Calculated properties

## Co/Ta(110), single adatom at a close-packed step
transition-state theory on PBEsol results
remark: the same calculation in r2SCAN+rVV10 missed its lab check on barriers; functionals disagree on its spin
per-path rate constant for hopping along the foot of the step at 25 °C: 2000 s⁻¹
per-path rate constant for hopping along the foot of the step at 100 °C: 140000 s⁻¹
per-path rate constant for hopping along the foot of the step at 250 °C: 1.7e+07 s⁻¹
per-path rate constant for hopping along the foot of the step at 400 °C: 2.4e+08 s⁻¹

## Sn_Ga + H near the interface of amorphous Al₂O₃ on amorphous InGaZnO₄, 2.5 Å into the a-InGaZnO₄ from interface 2
r2SCAN results
remark: one site in one model; includes a wider rearrangement of the stack; not checked against measurements
binding energy Eb referenced to an isolated H atom, positive for a bound state, with the defect charge unchanged at +1: 1.46 eV

## reaction Zr(MeCp)* → Zr(cyclo[C(CH3)CHCCHCH])* + H* on Al-terminated D023-ZrAl3(110)
rev-vdW-DF2 results
remark: this method puts whole depositions too far uphill
ΔE_rxn (species adsorbed separately): 0.59 eV

## rutile GeO2 (P42/mnm), Se on O's site
r²SCAN with HSE06 band edges results
remark: such peaks were too low in GaN
PL band maximum ħω_max for radiative capture of a CBM electron in charge state +1: 1.02 eV

## wurtzite gallium nitride (P6₃mc), P-Mn pair (P_N–Mn_Ga), ground-state configuration in each charge state
DD-r²SCAN results
remark: not checked against measurements
algebraically smallest eigenvalue of Pij, the elastic dipole tensor, in the 0 charge state (positive if the crystal expands): 10.9 eV
P2 (q = 0), elastic dipole tensor eigenvalue with P1 ≤ P2 ≤ P3 (positive for expansion): 22.8 eV
largest principal value of the elastic dipole tensor in charge state 0 (positive for lattice expansion): 22.8 eV

## corundum (alumina), La-La pair (La_Al–La_Al), ground-state configuration in each charge state
HSE06 results
remark: the supercell may bias an open shell's anisotropy; not checked against measurements
hydrostatic strain-induced shift in formation energy for charge state q = +1 at ΔV/V = -1.5%, with EF at the valence band maximum: 854 meV
hydrostatic strain-induced shift in formation energy for charge state q = +1 at ΔV/V = +1.5%, with EF at the valence band maximum: -835 meV
ΔE_form (-2% biaxial strain, (001) plane, q = +1, EF at VBM): 2430 meV
ΔE_form (+2% biaxial strain, (001) plane, q = +1, EF at VBM): -2057 meV
strain-induced shift in formation energy for the lowest-energy defect orientation, uniaxial stress along [100], -1% strain, q = +1, EF = E_VBM: 382 meV
strain-induced shift in formation energy for the lowest-energy defect orientation, uniaxial stress along [100], +1% strain, q = +1, EF = E_VBM: -422 meV

## Si_Ru substitutional defect in amorphous Ru₅₀Ti₅₀, site average
PBEsol on r²SCAN geometries results
remark: not checked against measurements; a learned potential made the glass; sites were chosen for an easy hop of the host's atom
binding energy of the solute–V_Ru pair at neighbouring sites (positive = bound): -0.11 eV
energy barrier for hopping into an adjacent Ru vacancy: 0.55 eV

## amorphous oxide of Ga and Zn in the atomic ratio 1:5, O atom (neighbours Zn at 1.96 Å (which has 4 O), Zn at 1.96 Å (4 O), Zn at 2.01 Å (4 O), Zn at 2.02 Å (4 O)), no defects, quench #7, broadening = 1 eV, energy calibrated to expt. ZnO peak
LAK with a full core hole on r²SCAN geometries results
remark: not checked against measurements; a learned potential made the glass
O K-edge XANES peak height (absolute cross section, peak 1 of 3): 0.86 Mb
oxygen K-edge photoabsorption cross section at peak 2 of 3: 0.84 Mb
O K-edge XAS peak height (absolute cross section, 3rd of 3 peaks): 0.48 Mb

## NH₂NH on EtCp-precovered Ir(111) (1.9 EtCp/nm²), 1.61 nm² of surface per periodic cell
RPBE//rev-vdW-DF2 results
remark: the same calculation in rev-vdW-DF2 missed its lab check on clean surfaces; the clean surface's cell may differ in width
adsorption energy penalty vs. the clean surface (positive = weaker binding): 0.45 eV

## reaction Al(EtCp)(CH3)2* → Al(CH3)2* + (EtCp)* on Al-terminated NiAl(100)
r²SCAN+rVV10//rev-vdW-DF2 results
remark: this method puts whole depositions too far uphill; an adsorbate's ring lies on the surface, and has nearly left its metal
ΔE_rxn (species adsorbed separately): -0.74 eV

## the aqueous cleavage of the Zn-O bond of Zn(OH)(H2O)2-OZn(OH)(H2O)2 (a cluster model of an oxide of In, Ga, Zn or Sn, such as IGZO or ITO) by acetic acid, 3 further explicit waters, etchant at 1 mol/L, a path on which the metal first binds the new group
PBE0-D3(BJ)/SMD//B3LYP-D4 results
remark: this method missed its lab check; includes the metal's uptake of water; the metal may hold too few waters; forms with a further bridge, which can be much lower, were left out
G_rel of the reactant complex (RC) at 25 °C, with the infinitely separated reactants set to zero: -31.6 kJ mol⁻¹

## short-circuited capacitor of tetragonal P4mm PbZr₀.₅Ti₀.₅O₃(001) with Rh-terminated RhAl(001) electrodes, 17 cation planes thick, ending in PbO, ordered alloy, CsCl-type RhAl strained to fit the film, abrupt single-domain model
RPBE on r²SCAN+rVV10 geometries results
remark: the same calculation in HSE06 missed its lab check; the electrode is strained by up to 5.2%
electron Schottky barrier height with polarization pointing away from the interface: 1.29 eV
φBn at the interface where P points from the film into the electrode: 0.82 eV
p-type Schottky barrier with polarisation pointing away from the interface: 1.20 eV
EF − EV at the interface that the polarisation points towards: 1.68 eV

## amorphous 3:2:1 indium-gallium-zinc oxide, O atom (bonded to 3 In and 2 Zn at 2.06 to 2.51 Å), quenched sample no. 6, free of defects
LAK on r²SCAN geometries results
remark: such values missed their lab check; a learned potential made the glass; the sign means little, as η is near 1
¹⁷O NMR quadrupolar coupling parameter C_Q: -1.29 MHz

## amorphous 4:1:1 indium-gallium-zinc oxide, O atom (bonded to 2 In, 1 Ga and 1 Zn; 3.74 Å from the defect) at interstitial H (charge +1; as a hydroxyl; nearest metals In at 2.4 Å, In at 2.6 Å, In at 2.7 Å, Ga at 2.8 Å and Ga at 2.8 Å)
HSE06 on r²SCAN geometries results
remark: such values missed their lab check; a learned potential made the glass; includes a lasting rearrangement of the glass
¹⁷O NMR quadrupolar coupling parameter C_Q: 3.83 MHz

## breaking of the Si–N bond by an aqueous H₂F₃⁻ ion in a Si(OSiH₃)₃-NHSiH₃ cluster representing silicon oxynitride, microsolvated by 3 extra waters, 1 mol/L etchant, associative route
B3LYP-D4/C-PCM results
remark: this method missed its lab check; ωB97M-V's Si-N barriers are far below those from measured etch rates
ΔG at 25 °C from the lower to the upper of the two points defining the ωB97M-V barrier: 66.9 kJ mol⁻¹

## V_Si(H)_4 complex in the near-interface region of Si₄O₅N₂ on Si(001), depth in Si = 1.0 Å, relative to interface 1
HSE06 results
remark: one site in one model; not checked against measurements
binding energy (positive if bound) relative to 4 separate atoms of interstitial H 5.5 Å into the Si (Fermi level at the VBM of Si): 5.08 eV
binding energy (positive if bound) relative to 4 separate atoms of interstitial H 5.5 Å into the Si (Fermi level at mid-gap of Si): 7.73 eV
binding energy (positive if bound) relative to 4 separate atoms of interstitial H 5.5 Å into the Si (Fermi level at the CBM of Si): 7.64 eV

## initially bare MgO(100), after replacing 5.7 O per nm² by 2 Cl each, reaction O(surface) + Cl2(g) → 2 Cl(surface) + 1/2 O2(g), simulation cell with a 1.41 nm² cross-section parallel to the surface
HSE06//r²SCAN+rVV10 results
remark: not checked against measurements; a rebuilt layer, which a real surface needn't reach
avg. reaction energy, zero to current coverage: -0.31 eV

## amorphous In-Ga oxide (In:Ga = 1:5), Ga atom (bonded to 5 O; to 4 O without the defect; 3.80 Å from the defect) at an O vacancy holding one H (charge +1; as H on metal; the missing O was bonded to 3 Ga; nearest metals Ga at 1.8 Å, Ga at 2.0 Å, Ga at 2.1 Å, Ga at 3.1 Å and Ga at 3.6 Å)
r2SCAN results
remark: such values missed their lab check; a learned potential made the glass
C_Q(⁷¹Ga): -19.7 MHz
asymmetry parameter η of the electric field gradient tensor: 0.52

## CH₂C(O)CHC(CH)O* fragmentation step giving CH₂C(O)CHCO* + CH* on an Pt(111) slab
harmonic transition-state theory on r²SCAN+rVV10//rev-vdW-DF2 results
remark: the same calculation in rev-vdW-DF2 missed its lab check on barriers
log10(kf/s⁻¹) at 200 °C: 5.1
log10(kf/s⁻¹) at 300 °C: 6.5
log10(kf/s⁻¹) at 400 °C: 7.5
log10 of the reverse rate constant in s⁻¹ at 300 °C, per site at unit coverages: -1.4

## gas-phase conversion of Ti(OH)₃I to Ti(OH)₄ via protonolysis by H₂O with release of HI
transition-state theory with Eckart tunneling on PBE0-D3(BJ)//ωB97X-D3(BJ) results
remark: the same calculation in ωB97M-V missed its lab check on rates
log₁₀ of the second-order rate constant (cm³ molecule⁻¹ s⁻¹) in the infinite-pressure limit at 100 °C: -15.2
log₁₀ of the second-order rate constant (cm³ molecule⁻¹ s⁻¹) in the infinite-pressure limit at 200 °C: -14.9
log₁₀ of the second-order rate constant (cm³ molecule⁻¹ s⁻¹) in the infinite-pressure limit at 300 °C: -14.7
log₁₀ of the second-order rate constant (cm³ molecule⁻¹ s⁻¹) in the infinite-pressure limit at 400 °C: -14.5

## gas-phase dissociative ionization e⁻ + Se(NEt2)(OH) → Se(NEt2) + OH⁺ + 2 e⁻
CCSD(T)//ωB97X-D3(BJ) results
remark: not checked against measurements
Eth (thermochemical, 0 K): 15.54 eV

## polar Pca2_1 Hf₀.₅Zr₀.₅O₂(001) slab between the N faces of two TiN(111) electrodes shorted together, 8 cation planes thick, ordered alloy, rock-salt TiN strained to fit the film, abrupt single-domain model, polarization counted from cubic fluorite, with 1/2 O removed for each outermost cation at its top interface, at the top electrode
r²SCAN+rVV10 results
remark: this method missed its lab check; an electrode reconstructed; includes any change in the interface's bonding
ferroelectric modulation of the electron barrier height (polarisation away from minus towards the electrode): -0.22 eV
effective charge-screening length l_eff: -0.014 angstrom

## gas-phase abstraction Ir(EtCp)(CO)2 + H → Ir(cyclo[C(CH2CH2)CHCHCHCH])(CO)2 + H2
PW6B95-D3(BJ)//ωB97X-D3(BJ) results
remark: the same calculation in ωB97M-V missed its lab check on transition metals' reaction enthalpies
H(products) − H(reactants) at 298 K: -9.8 kJ mol⁻¹

## glassy Ta₂O₅, reaction Ta-O + H2S → Ta-SH + H-O of one molecule with one Ta-O bond, attack at the Ta of one TaO6 unit, 1.9 Å bond taken as typical, leaving O shared by 2 Ta with a bridging angle of 141°
transition-state theory on r²SCAN+rVV10 results
remark: not checked against measurements; a learned potential made the glass; other bonds change too; the search is unsure in glasses with a metal; the attacked bond doesn't fully break; no tunnelling or back reaction
log10 of the first-order rate constant in s⁻¹ at 400 °C for a molecule adjacent to the bond: 9.7
log10 per-bond rate (s⁻¹, equilibrated with 1 bar of gas, 400 °C): -13.0
log10 of the first-order rate constant in s⁻¹ at 900 °C for a molecule adjacent to the bond: 11.2
log10 per-bond rate (s⁻¹, equilibrated with 1 bar of gas, 900 °C): -5.6

## non-crystalline In₂O₃, In atom (bonded to 6 O at 2.07 to 2.37 Å), quenched sample no. 6, free of defects
LAK on r²SCAN geometries results
remark: such values missed their lab check, which had only other elements; a learned potential made the glass
quadrupole coupling constant C_Q of ¹¹⁵In: -122 MHz

## one Cr atom on free-standing pristine monolayer 1H-WSe2, at 6% biaxial tension
rev-vdW-DF2 on r²SCAN+rVV10 geometries results
remark: not checked against measurements; the top is a crossing of two electronic states
through-sheet diffusion barrier from the deepest site: 1.50 eV

## Al-substituting S at the [001] symmetric tilt Σ5 (310) grain boundary in CsCl-type IrAl, areal solute density 1/0.85 nm⁻²
r2SCAN results
remark: not checked against measurements; the solute relaxes over 1 Å off that site
E_seg at the most stable segregation site, relative to a substitutional site in bulk IrAl (negative if bound): -2.57 eV

## amorphous oxide of Ga and Zn in the atomic ratio 5:1, H atom (neighbours Ga at 1.56 Å (which has 3 O), Zn at 2.17 Å (4 O); nearest O at 2.45 and 2.63 Å) at an O vacancy holding one H (charge +1; as H on metal; the missing O was bonded to 2 Ga and 1 Zn; nearest metals Ga at 1.7 Å, Zn at 2.0 Å, Ga at 2.5 Å, Ga at 2.8 Å and Ga at 3.2 Å)
r2SCAN results
remark: such values missed their lab check, which had only other elements; a learned potential made the glass
²H C_Q: 0.079 MHz
asymmetry parameter η of the electric field gradient tensor: 0.18

## otherwise H-terminated Si(110), gain peak (mostly the symmetric Ge-H stretch of GeH3 bonded to Ge) in the infrared difference spectrum (after less before, reacting groups only, field normal to the surface, 20 cm-1 line width) of the step Ge2H6(g) → GeH3* + GeH3* (at two bonded surface atoms (bare Si and bare Ge)), cell covering 1.3 square nanometres
r²SCAN+rVV10 results
remark: the product may have lower forms
harmonic frequency: 2115 1/cm

## reaction TaCp2* → Ta(cyclo[CCHCHCHCH])(Cp)* + H* on Si-terminated TaSi2(10-12)
harmonic transition-state theory on r²SCAN+rVV10//rev-vdW-DF2 results
remark: the same calculation in rev-vdW-DF2 missed its lab check on barriers; an adsorbate's ring lies on the surface, and has nearly left its metal; the surface itself rearranges
log10 of the reverse rate constant in s⁻¹ at 300 °C, per site at unit coverages: -0.9

## MoN (Pnma), Ga on N's site
optB86b-vdW on r²SCAN geometries results
remark: not checked against measurements; the perfect host can distort, which makes this less sure
solution energy of Ga relative to bulk Ga and N₂: 5.35 eV

## amorphous 3:1:1 indium-gallium-zinc oxide, In atom (bonded to 5 O; 2.47 Å from the defect) at an O vacancy (charge +2; the missing O was bonded to 4 In; nearest metals In at 2.2 Å, In at 2.4 Å, In at 2.5 Å, In at 2.8 Å and Zn at 3.3 Å)
LAK on r²SCAN geometries results
remark: such values missed their lab check, which had only other elements; a learned potential made the glass; includes a lasting rearrangement of the glass
quadrupole coupling constant C_Q of ¹¹⁵In: 167 MHz